First-principles data

According to rev-vdW-DF2, MoOCl4 adsorbed on Mo(321) precovered with 7.2 CO per nm² (1.11 nm² cell) (remark: the layer rearranges into a higher form than its reference, and a lower one may exist; it may split as it lands) has a minimum Mo-Mo bond length between adsorbate and surface of 2.64 Å, a minimum adsorbate–surface Cl–Mo distance of 2.43 Å, a minimum adsorbate–surface O–Mo distance of 2.04 Å, a longest Mo-Cl bond length in the adsorbate of 2.66 Å and a Mo–O bond distance in the adsorbate of 2.00 Å.
According to r²SCAN on HSE06 geometries, Be on Al's site next to Zn on Al's site in wurtzite AlN (P63mc) (charge -1, spin 1/2, about Cs symmetry, nucleus: Zn with 4 N at 1.96 to 2.24 Å, part of the defect, 2.24 Å from the atom with the most spin) has a zinc-67 nuclear quadrupole coupling constant (NQCC) of 49.9 MHz and a ∫(ρ↑ − ρ↓) dV over the atom's Voronoi cell of 0.054 electrons.
According to harmonic transition-state theory on optB88-vdW//rev-vdW-DF2, CH₃CH₂I* dissociation into CH₃CHI* + H* on the Rh(111) surface at an acac coverage of 1.9 nm⁻² (1.57 nm² cell, acac: acetylacetonate) (remark: the same calculation in rev-vdW-DF2 missed its lab check on clean surfaces' barriers; any barrier to entering the layer is left out) has a common logarithm of the reaction probability per surface collision from the gas phase at 300 °C, layer blocking not included of -1.2.
At the optB88-vdW//rev-vdW-DF2 level, the reaction Al(C₂H₅)₃* + CuCl* → Al(C₂H₅)₃Cl* + Cu* on Al/Cu-terminated θ-CuAl₂(101) (remark: the same calculation in rev-vdW-DF2 missed its lab check; the path's real top is probably higher; only an estimate, as no saddle converged) shows an E_act vs. separately adsorbed reactants of 0.95 eV.
At the ωB97M-V/C-PCM//B3LYP-D4 level, the aqueous cleavage of the Si-O bond of Si(OH)2-O in the ring Si(OH)2O(SiH2O)2 (a cluster model of strained SiO2) by HO2⁻ (keeping its O-O bond) (3 further explicit waters, etchant at 1 mol/L, associative path) (remark: this method missed its lab check) shows a G(reactant complex) − G(separated reactants) at 25 °C of -27.8 kJ mol⁻¹, a Gibbs free energy of the first transition state (Si-O bond formation) relative to the separated reactants at 25 °C of 18.0 kJ mol⁻¹, a G(adduct intermediate) − G(separated reactants) at 25 °C of -8.9 kJ mol⁻¹, a free energy of the second transition state (Si–O bond breaking) relative to the isolated reactants at 25 °C of 22.2 kJ mol⁻¹ and a ΔG(separated reactants → product complex) at 25 °C of -20.5 kJ mol⁻¹.
At the r²SCAN+rVV10 with HSE06 band edges level, beryllium substituting for antimony (Be_Sb) in orthorhombic Sb₂S₃ (Wyckoff 4c, CN = 6 (S), d_avg = 2.84 Å) (remark: this method missed its lab check) shows a highest thermodynamically stable charge state of 1 e and a lowest charge state that is stable of -1 e.
At the r²SCAN+rVV10 level, NH2 adsorbed on bare TaC(100) (coverage 0.78 per nm², intact) (remark: this method missed its lab check) shows an adsorbate binding energy E_b (more negative = stronger binding) of -3.13 eV.
At the HSE06+D3(BJ)//r²SCAN+rVV10 level, a 4-atom Ir cluster on bare monoclinic ZrO2(-111) (unreacted with the surface) (remark: the same calculation in r2SCAN+rVV10 missed its lab check) shows a heaped or upright minus flat-lying energy difference of -0.59 eV.
According to LAK on r²SCAN geometries, Zn2SnO4 (P4122) with Al on 6.25% of the Zn sites (1.5×10²¹ cm⁻³) (periodic array of neutral dopants, site beside 6 O, at the undoped r2SCAN lattice, site symmetry 2, no spin-orbit coupling) (remark: not checked against measurements) has an E_F − E_C (undoped host with the same number of electrons in jellium) of 1.366 eV.
According to ωB97M-V/SMD//B3LYP-D4, the aqueous cleavage of the Zr-O bond of Zr(OH)2F-OZr(OH)3 (a cluster model of ZrO2) by H3PO4 (3 further explicit waters, etchant at 1 mol/L, a path on which the metal first binds the new group) (remark: this method missed its lab check; includes the metal's uptake of water; the metal may hold too few waters; forms with a further bridge, which can be much lower, were left out) has an electronic energy of the product complex relative to the isolated reactants of -195.5 kJ mol⁻¹.
According to binary-encounter-Bethe (BEB) theory on G0W0 levels//ωB97X-D3(BJ), gaseous TeH (name: tellurium monohydride) (remark: this method missed its lab check) has a maximum total ionisation cross section by electron impact of 6.27 Å².
At the DFT (r2SCAN) level, a free-standing 0.65 nm thick (110) film of Al3 Ru2 (#139) (thickness of 3 atomic planes) (remark: this method missed its lab check on elements' work functions) shows a Φ of 4.57 eV.
According to ωB97M-V//r²SCAN+rVV10, the reaction Cu* + Cl* + Hacnac(g) → Cu vacancy + Cu(acnac)(g) + HCl(g) (acnac = 4-iminopent-2-en-2-olate) at a top Cu atom (originally bonded to 3 Cl) on (110) facet of CuCl (lateral cell area of 1.60 nm²) (remark: r2SCAN+rVV10 missed its lab check on which materials etch; the whole slab distorted, so it may not be the real surface) has a total reaction energy per atom removed of 2.94 eV.
According to PBEsol at r²SCAN's lattice, the oxygen-oxygen pair (Oᵢ–Oᵢ) in zinc-blende SiGe (an ordered alloy, charge 0, Cs symmetry, local vibrational mode: the 3rd highest of 7, shared by the defect's O and O) has a harmonic wavenumber for a supercell of 64 lattice sites with single-k-point sampling of 576 1/cm.
According to HISS, Pt on Si's site near the interface of pseudomorphic Si0.75Ge0.25 on Si(001) (Si₀.₇₅Ge₀.₂₅ side of interface 1, depth 2.1 Å, 4 Si first neighbours) (remark: one site in one model) has a (+1/0) charge transition level above the VBM of Si₀.₇₅Ge₀.₂₅ of 0.07 eV and a (0/-1) charge transition level above the VBM of Si₀.₇₅Ge₀.₂₅ of 0.79 eV.
According to DFT (r2SCAN), wurtzite-structure GaN containing 8.33 at.% calcium and 4.17 at.% niobium relative to total cations (zero external stress, single Ga₄₂Ca₄Nb₂N₄₈ SQS cell, concerted ferroelectric switching via layered hexagonal geometry) (remark: the same calculation in r2SCAN+rVV10 missed its lab check; real films switch at far lower fields) has an intrinsic E_c from the steepest slope of the path (forward) of 33.0 MV/cm and a backward intrinsic coercive field (maximum-slope estimate from the switching path) of 33.7 MV/cm.
According to PBEsol on r²SCAN+rVV10 geometries, a parallel-plate capacitor of wurtzite-type Al₀.₈₆Sc₀.₁₄N(0001) with both Ta(111) plates grounded (single-domain ordered alloy film of 8 cation planes, less abundant cation in zigzag chains, atomically sharp contacts to bcc tantalum strained to the film) (remark: not checked against measurements; an electrode reconstructed) has an out-of-plane E-field in the film (negative if depolarizing) of -0.5 MV/cm.
At the DFT (r2SCAN) level, a Ga atom (bonded to 4 O; 3.62 Å from the defect) at an O vacancy (charge +2; the missing O was bonded to 4 Zn; nearest metals Zn at 1.9 Å, Zn at 2.1 Å, Zn at 2.4 Å, Zn at 3.0 Å and Zn at 3.3 Å) in a-Ga-Zn-O (cation ratio Ga:Zn = 1:2) (remark: such values missed their lab check; a learned potential made the glass) shows a ⁷¹Ga quadrupole coupling C_Q (eQV_zz/h) of 18.7 MHz and an EFG asymmetry parameter η of 0.57.
At the r²SCAN+rVV10//rev-vdW-DF2 level, the reaction Hf(CH3)(NH3)Cp2* → Hf(NH3)Cp2* + CH3* on Hf/N-terminated HfN(100) (remark: the same calculation in rev-vdW-DF2 missed its lab check; only an estimate, as no saddle converged) shows an E_a from the adsorbed reactant of 0.57 eV.
At the HSE06 (partly with r²SCAN force constants) + T-matrix level, a carbon interstitial (Cᵢ) in corundum (Al₂O₃) (charge state +4) (remark: not checked against measurements; the defect's scattering is probably a little low; a charged defect's resonance can depend on the cell's size) shows a minimum resonant phonon-scattering frequency, sharp or broad, from the phase shifts δ(ω) of 7.3 THz.
According to DFT-LDA, Si/Ti co-substituted Pca2₁ ZrO₂ (Si on 3.12% of cation sites, Ti on 3.12% of cation sites) (σ = 0, Zr₃₀SiTiO₆₄ SQS (one configuration), monodomain, direction 1 = longest axis, direction 3 = +P defined from the fluorite structure) (remark: not checked against measurements; the polar phase is strongly distorted) has a piezoelectric tensor component d31 of 6.4 pm/V, a piezoelectric tensor component d32 of -9.2 pm/V, a piezoelectric tensor component d15 of -0.9 pm/V and a piezoelectric tensor component d24 of 18.4 pm/V.
At the rev-vdW-DF2 level, N₂O* dissociation into N₂* + O* on the Ir(111) surface at an acac coverage of 3.1 nm⁻² (1.61 nm² cell, acac: acetylacetonate) (remark: this method missed its lab check on clean surfaces' barriers; the layer rearranges into a lower form than its reference; the layer has a lower arrangement that the search missed; the search may have missed a lower arrangement of the layer) shows a reverse barrier height, E_b,rev, from products at infinite separation on the surface of 1.51 eV.
According to DFT (r2SCAN), Ta at the (114)[11̄0] Σ9 STGB of bcc W (substitutional at W site, 4.69 solute atoms/nm²) has a d_min(Ta-W) of 2.70 Å, a Ta solute Bader net charge of 1.05 e and a GB expansion along the plane normal, referenced to the clean GB of 0.03 Å.
According to r²SCAN+rVV10 on rev-vdW-DF2 geometries, an ordered monolayer of the aminosilane C10H17NSi (O-H* + R-SiMe2(NMe2) → O-SiMe2R* + HNMe2, R = phenyl) on hydroxylated rutile SnO2(110), with 4.7 terminal OH and 4.7 bridging OH per nm² (remark: this kind of calculation missed its lab check; sensitive to the slab's thickness) has a surface coverage giving the lowest energy per molecule, out of 2.33 and 3.11 of 2.33 molecules/nm².
At the PW6B95-D3(BJ)//ωB97X-D3(BJ) level, the pre-reaction complex of the gas-phase ligand exchange BBr(CH₃)₂ + Al(CH₃)₃ → B(CH₃)₃ + Al(CH₃)₂Br (singlet state) (remark: not checked against measurements) shows a 298 K enthalpy referenced to the isolated reactants of -31.8 kJ mol⁻¹.
According to PBEsol on HSE06 geometries, the fluorine-lanthanum pair (F_O–La_Hf) in zircon-type HfSiO₄ (charge -1, spin 1/2, about Cs symmetry, nucleus: O with 1 Si at 1.65 Å and 2 Hf at 2.08 to 2.27 Å, 1.65 Å from the atom with the most spin, mean of 2 alike) (remark: this charge is never the stable one) has an isotropic ¹⁷O hyperfine constant A_iso of -54.6 MHz, an axial component of the ¹⁷O hyperfine tensor, (A∥ − A_iso)/2 of -7.46 MHz, an e²qQ/h for ¹⁷O of 2.84 MHz and a ∫(ρ↑ − ρ↓) dV over the atom's Voronoi cell of 0.058 electrons.
At the DD-PBE0 on HSE06 geometries level, the lanthanum-tungsten pair (La_Zr–W_Hf) in Hf1 O4 Zr1 (#7) (polar orthorhombic phase, Hf and Zr in alternate (001) planes, charge -1, spin 1, about C1 symmetry, nucleus: Zr with 7 O at 2.04 to 2.25 Å, 3.43 Å from the atom with the most spin) (remark: not checked against measurements; the sign means little, as η is near 1) shows a ⁹¹Zr nuclear quadrupole coupling constant (NQCC) of 14.9 MHz.
At the B2GP-PLYP-D3(BJ)//ωB97X-D3(BJ) level, gaseous Co(CO)2(NO)(NCMe) (name: (acetonitrile)dicarbonyl(nitrosyl)cobalt) (remark: not checked against measurements; an electronic state is unsure) shows a vertical ionization potential of 7.76 eV.
At the r²SCAN+rVV10 level, the Re_5 cluster on the clean wurtzite ZnO(101̄0) surface (before reaction with the surface) (remark: this method missed its lab check; rests on an intact structure that is metastable against reacting with the surface; the flat form isn't level) shows a heaped or upright minus flat-lying energy difference of -1.09 eV.
At the r²SCAN+rVV10 level, a single V adatom on bare θ-TaN(0001), ending in Ta (remark: this method missed its lab check on metal adatoms; the program warned about an electronic state; the slab's magnetism may be an artefact) shows an atomic adsorption energy with respect to the isolated atom (negative means binding) of -4.814 eV.
At the DFT (r2SCAN) level, interstitial H near the interface of pseudomorphic Al0.5Ga0.5N on GaN(0001) (5.3 Å into the GaN from interface 1, the Ga face, (0001), of GaN against Al0.5Ga0.5N, bonded to 1 N at charge +1, bonded to 3 Ga at charge -1) (remark: one site in one model; a metastable level in HSE06; the same calculation in HSE06 missed its lab check) shows a (0/-1) charge transition level above the VBM of GaN of 1.50 eV.
According to binary-encounter-Bethe (BEB) theory on G0W0 levels//ωB97X-D3(BJ), gaseous tBuBr (name: tert-butyl bromide) (remark: this method missed its lab check) has a maximum total ionisation cross section by electron impact of 16.0 Å².